Simulation summary

Calculations on C10H6Te2 (P-1, #2) (-2.4% (001) biaxial strain) with HSE06+D3 yield a longest H–neighbour distance in the first coordination sphere of 1.084 Å. With r2SCAN+D3(BJ), we obtain for C4H5NO4S (P-1, #2) a longest H–neighbour distance in the first coordination sphere of 1.092 Å. Calculations on C4H20Cl6Ir2O6 (P-1, #2) (-0.8% (001) biaxial strain) with r2SCAN+D3(BJ) yield a longest H–neighbour distance in the first coordination sphere of 1.090 Å and a strain component in the direction normal to (001) of 0.730 %. Calculations on C9H5N (P-1, #2) with r2SCAN+D3(BJ) yield a longest H–neighbour distance in the first coordination sphere of 1.085 Å. Calculations on La4HF3Cl8 (Imm2, #44) (at 0.5 gigapascals) with HSE06+D3 yield a longest H–neighbour distance in the first coordination sphere of 2.382 Å and a volume change of -2.686 %. With HSE06+D3, we obtain for C10H14MgN4O8 (P-1, #2) a longest H–neighbour distance in the first coordination sphere of 1.084 Å. Calculations on LiH4PCO3 (P21/c) (+1.2% uniaxial strain along [010]) with r2SCAN+D3(BJ) yield a longest H–neighbour distance in the first coordination sphere of 1.090 Å. With r2SCAN+D3(BJ), we obtain for C6H6 (Pbca) (+0.75% biaxial strain in the (010) plane) a longest H–neighbour distance in the first coordination sphere of 1.084 Å and a strain component in the direction normal to (010) of -0.790 %. With HSE06+D3, we obtain for C4H4Cl2 (P-1, #2) (at 6 gigapascals) a longest H–neighbour distance in the first coordination sphere of 1.080 Å and a volume change of -26.39 %. Calculations on C18H10Cl2 (P-1, #2) (at 6 gigapascals) with r2SCAN+D3(BJ) yield a longest H–neighbour distance in the first coordination sphere of 1.080 Å and a volume change of -18.56 %. Calculations on C14H4S12 (P-1, #2) (at 2 gigapascals) with HSE06+D3 yield a longest H–neighbour distance in the first coordination sphere of 1.083 Å and a volume change of -13.20 %. Calculations on C4H6N4O3S2 (P-1, #2) (at 2 gigapascals) with HSE06+D3 yield a longest H–neighbour distance in the first coordination sphere of 1.092 Å and a volume change of -9.616 %. With r2SCAN+D3(BJ), we obtain for C18H16N4O2 (P-1, #2) (at 4 gigapascals) a longest H–neighbour distance in the first coordination sphere of 1.090 Å and a volume change of -15.46 %. Calculations on LaCoH5 (Immm, #71) (at 2 gigapascals) with DFT (r2SCAN) yield a longest H–neighbour distance in the first coordination sphere of 1.893 Å and a volume change of -2.269 %. Calculations on C10H8N2S (P-1) (at 3 GPa) with r2SCAN+D3(BJ) yield a longest H–neighbour distance in the first coordination sphere of 1.086 Å and a volume change of -13.68 %. Calculations on C10H6Cl2AuI4N2 (P-1, #2) with r2SCAN+D3(BJ) yield a longest H–neighbour distance in the first coordination sphere of 1.082 Å.